| Compound | System | Method | Remark | Thermodynamic charge transition level ε(+3/+2) referenced to the In0.5Ga0.5As valence band maximum [eV] |
|---|---|---|---|---|
| As vacancy in the interface region of Al2O3 on As-terminated In0.5Ga0.5As(001) | interface 1 (Al2O3 on the upper As-terminated (001) face of In0.5Ga0.5As), 3.8 Å into In0.5Ga0.5As, bonded to 2 Ga + 2 In | HISS | one site in one model; a metastable level in HSE06; the same calculation in HSE06 missed its lab check | 0.24 |